Relaxed structures from a DFT study of the reaction SiH2Cl2(g) → SiH2Cl* + Cl* (dissociative adsorption; SiH2Cl goes to the Ge atom and Cl to the B atom) at the two atoms of one dimer (bare Ge and bare B) on otherwise H-covered Ge(001)-2×1

They can include metastable forms and reference structures, such as a clean host or a free molecule. Learned potentials proposed many of the starting structures, and made any amorphous part.

A slab (BCl2Ge111H48Si, net moment 1 μB), relaxed in r2SCAN+rVV10 with the first 64 atoms held:
163
Lattice="16.001 0 0 0 16.001 0 0 0 27.5" pbc="T T F"
H 2 0.829 6
H 6 0.829 6
H 10.001 0.829 6
H 14.001 0.829 6
H 2 3.171 6
H 6 3.171 6
H 10.001 3.171 6
H 14.001 3.171 6
H 2 4.829 6
H 6 4.829 6
H 10.001 4.829 6
H 14.001 4.829 6
H 2 7.171 6
H 6 7.171 6
H 10.001 7.171 6
H 14.001 7.171 6
H 2 8.83 6
H 6 8.83 6
H 10.001 8.83 6
H 14.001 8.83 6
H 2 11.172 6
H 6 11.172 6
H 10.001 11.172 6
H 14.001 11.172 6
H 2 12.83 6
H 6 12.83 6
H 10.001 12.83 6
H 14.001 12.83 6
H 2 15.172 6
H 6 15.172 6
H 10.001 15.172 6
H 14.001 15.172 6
Ge 2 2 7
Ge 6 2 7
Ge 10.001 2 7
Ge 14.001 2 7
Ge 2 6 7
Ge 6 6 7
Ge 10.001 6 7
Ge 14.001 6 7
Ge 2 10.001 7
Ge 6 10.001 7
Ge 10.001 10.001 7
Ge 14.001 10.001 7
Ge 2 14.001 7
Ge 6 14.001 7
Ge 10.001 14.001 7
Ge 14.001 14.001 7
Ge 0 2 8.414
Ge 4 2 8.414
Ge 8.001 2 8.414
Ge 12.001 2 8.414
Ge 0 6 8.414
Ge 4 6 8.414
Ge 8.001 6 8.414
Ge 12.001 6 8.414
Ge 0 10.001 8.414
Ge 4 10.001 8.414
Ge 8.001 10.001 8.414
Ge 12.001 10.001 8.414
Ge 0 14.001 8.414
Ge 4 14.001 8.414
Ge 8.001 14.001 8.414
Ge 12.001 14.001 8.414
Ge 4.03 0 9.822
Ge 7.973 0 9.826
Ge 12.035 0 9.823
Ge 15.967 0 9.825
Ge 4.031 4.001 9.824
Ge 7.972 4.002 9.823
Ge 12.045 4 9.82
Ge 15.964 4.003 9.827
Ge 4.023 8 9.821
Ge 7.957 8.001 9.812
Ge 12.033 8 9.824
Ge 15.965 8.001 9.821
Ge 4.032 12 9.823
Ge 7.973 11.999 9.823
Ge 12.046 12.001 9.82
Ge 15.964 11.998 9.827
Ge 1.998 4.002 11.149
Ge 10.014 3.985 11.136
Ge 9.984 8 11.127
Ge 1.998 12 11.148
Ge 10.014 12.016 11.137
Ge 1.999 0 11.15
Ge 10.007 0 11.154
Ge 1.993 8.001 11.15
Ge 6 0 11.318
Ge 13.999 0 11.328
Ge 6.004 3.999 11.32
Ge 13.999 4.018 11.34
Ge 5.993 8 11.312
Ge 14.005 8.001 11.325
Ge 6.004 12.002 11.32
Ge 13.999 11.983 11.34
Ge 1.999 2.001 12.512
Ge 10.007 2 12.514
Ge 1.99 6 12.514
Ge 10.004 6.005 12.491
Ge 1.99 10.001 12.513
Ge 10.005 9.995 12.492
Ge 1.999 14 12.512
Ge 10.007 14.001 12.514
Ge 5.999 1.999 12.781
Ge 14 2.008 12.786
Ge 5.992 6.006 12.776
Ge 13.975 6.022 12.813
Ge 5.993 9.995 12.776
Ge 13.977 9.979 12.813
Ge 5.999 14.002 12.781
Ge 14 13.994 12.786
Ge 0.119 2.003 14.073
Ge 3.881 2.001 14.071
Ge 8.118 1.996 14.065
Ge 11.884 2.037 14.082
Ge 0.113 6.009 14.083
Ge 3.881 5.997 14.06
Ge 8.108 5.994 14.061
Ge 11.86 6.161 14.129
Ge 11.862 9.839 14.129
Ge 0.114 9.993 14.082
Ge 3.882 10.004 14.06
Ge 8.109 10.007 14.061
Ge 0.118 13.999 14.074
Ge 3.882 14.001 14.071
Ge 8.119 14.005 14.066
Ge 11.884 13.963 14.082
B 11.101 8.001 14.699
Ge 9.064 8 15.08
Ge 0.752 0.001 15.332
Ge 3.248 0 15.331
Ge 8.758 0 15.329
Ge 11.255 0 15.331
Ge 0.753 4.004 15.334
Ge 3.249 4.002 15.33
Ge 8.742 4.002 15.318
Ge 11.229 4.079 15.321
Ge 0.791 8.001 15.337
Ge 3.273 8.001 15.315
Ge 11.23 11.923 15.321
Ge 0.754 11.997 15.334
Ge 3.25 11.999 15.33
Ge 8.743 11.999 15.318
H 0.219 0 16.775
H 3.784 0.001 16.774
H 8.219 -0.001 16.771
H 11.776 0 16.78
H 0.227 3.992 16.78
H 3.789 4.007 16.771
H 8.202 4.013 16.758
H 11.738 4.046 16.773
H 0.327 8.002 16.797
H 3.815 8.002 16.755
H 0.227 12.007 16.781
H 3.79 11.996 16.771
H 8.203 11.986 16.758
H 11.739 11.956 16.773
Cl 13.861 6.327 17.355
Cl 13.861 9.679 17.368
H 11.529 8.003 17.522
Si 12.911 8.001 18.042
H 12.976 7.994 19.514

A slab (BCl2Ge111H48Si, net moment 1 μB), relaxed in r2SCAN+rVV10 with the first 64 atoms held:
163
Lattice="16.001 0 0 0 16.001 0 0 0 27.5" pbc="T T F"
H 2 0.829 6
H 6 0.829 6
H 10.001 0.829 6
H 14.001 0.829 6
H 2 3.171 6
H 6 3.171 6
H 10.001 3.171 6
H 14.001 3.171 6
H 2 4.829 6
H 6 4.829 6
H 10.001 4.829 6
H 14.001 4.829 6
H 2 7.171 6
H 6 7.171 6
H 10.001 7.171 6
H 14.001 7.171 6
H 2 8.83 6
H 6 8.83 6
H 10.001 8.83 6
H 14.001 8.83 6
H 2 11.172 6
H 6 11.172 6
H 10.001 11.172 6
H 14.001 11.172 6
H 2 12.83 6
H 6 12.83 6
H 10.001 12.83 6
H 14.001 12.83 6
H 2 15.172 6
H 6 15.172 6
H 10.001 15.172 6
H 14.001 15.172 6
Ge 2 2 7
Ge 6 2 7
Ge 10.001 2 7
Ge 14.001 2 7
Ge 2 6 7
Ge 6 6 7
Ge 10.001 6 7
Ge 14.001 6 7
Ge 2 10.001 7
Ge 6 10.001 7
Ge 10.001 10.001 7
Ge 14.001 10.001 7
Ge 2 14.001 7
Ge 6 14.001 7
Ge 10.001 14.001 7
Ge 14.001 14.001 7
Ge 0 2 8.414
Ge 4 2 8.414
Ge 8.001 2 8.414
Ge 12.001 2 8.414
Ge 0 6 8.414
Ge 4 6 8.414
Ge 8.001 6 8.414
Ge 12.001 6 8.414
Ge 0 10.001 8.414
Ge 4 10.001 8.414
Ge 8.001 10.001 8.414
Ge 12.001 10.001 8.414
Ge 0 14.001 8.414
Ge 4 14.001 8.414
Ge 8.001 14.001 8.414
Ge 12.001 14.001 8.414
Ge 4.033 0 9.824
Ge 7.975 0 9.829
Ge 12.035 0 9.824
Ge 15.97 0 9.824
Ge 4.032 4.001 9.825
Ge 7.971 4.002 9.825
Ge 12.045 3.999 9.818
Ge 15.966 4.003 9.826
Ge 4.024 8.001 9.822
Ge 7.954 8 9.811
Ge 12.032 8 9.822
Ge 15.967 8.001 9.818
Ge 4.031 11.999 9.825
Ge 7.969 12 9.823
Ge 12.045 12.001 9.818
Ge 15.966 11.998 9.826
Ge 1.999 4.001 11.149
Ge 10.014 3.985 11.136
Ge 9.981 8.002 11.124
Ge 10.011 12.02 11.132
Ge 2.001 -0.001 11.151
Ge 10.009 0.001 11.158
Ge 1.993 8.001 11.15
Ge 1.998 11.999 11.151
Ge 6.003 -0.001 11.324
Ge 14 0.001 11.325
Ge 6.003 4 11.325
Ge 14 4.014 11.334
Ge 5.993 8.001 11.317
Ge 14.006 8.001 11.317
Ge 6.003 12 11.326
Ge 14 11.986 11.334
Ge 2.001 2 12.512
Ge 10.011 2.003 12.52
Ge 1.99 6 12.513
Ge 10.002 6.006 12.488
Ge 1.988 9.999 12.515
Ge 9.998 10.001 12.482
Ge 2.001 13.999 12.513
Ge 10.009 14 12.517
Ge 6.002 1.999 12.788
Ge 14.003 2.007 12.784
Ge 5.988 6.008 12.784
Ge 13.976 6.02 12.798
Ge 5.989 9.993 12.787
Ge 13.976 9.98 12.799
Ge 6.003 14 12.789
Ge 14.004 13.995 12.783
Ge 0.12 2.001 14.072
Ge 3.882 2 14.075
Ge 8.124 1.997 14.074
Ge 11.891 2.039 14.086
Ge 0.107 6.004 14.073
Ge 3.873 6 14.071
Ge 8.11 5.99 14.065
Ge 11.867 6.163 14.114
Ge 11.86 9.838 14.103
Ge 0.105 9.995 14.077
Ge 3.872 10 14.071
Ge 8.113 10.008 14.066
Ge 0.119 13.999 14.073
Ge 3.881 13.999 14.075
Ge 8.125 14 14.074
Ge 11.891 13.962 14.081
B 11.107 8 14.676
Ge 9.073 7.996 15.076
Ge 0.751 -0.001 15.333
Ge 3.247 -0.001 15.334
Ge 11.261 -0.001 15.334
Ge 0.747 4.003 15.332
Ge 3.243 4.001 15.334
Ge 8.753 4.004 15.327
Ge 11.244 4.089 15.322
Ge 0.758 7.998 15.336
Ge 3.248 8 15.331
Ge 11.251 11.914 15.316
Ge 0.745 11.996 15.335
Ge 3.242 11.999 15.335
Ge 8.759 11.994 15.329
Ge 8.764 15.999 15.334
H 0.216 0 16.775
H 3.782 0 16.777
H 0.215 3.998 16.775
H 3.78 4.005 16.775
H 8.215 4.019 16.768
H 11.772 4.078 16.769
H 0.251 7.992 16.787
H 3.788 7.999 16.772
H 11.79 11.931 16.759
H 0.212 12.001 16.778
H 3.78 11.996 16.777
H 8.223 11.978 16.771
H 8.229 15.999 16.776
H 11.784 15.999 16.782
Cl 13.336 8.622 17.377
H 10.641 9.614 17.617
H 10.94 7.235 18.157
Si 11.49 8.598 18.264
Cl 11.686 9.079 20.237
